{"compound": "La3Pd2Ge4", "space_group": "C2/m", "system": "uniaxial [010] strain of -1%", "method": "r2SCAN meta-GGA", "density of states within about 0.2 eV of the Fermi level [states/eV per atom]": 0.495, "energy relative to the unstrained cell [meV/atom]": 0.430, "uniaxial stress, positive in tension [GPa]": -0.718}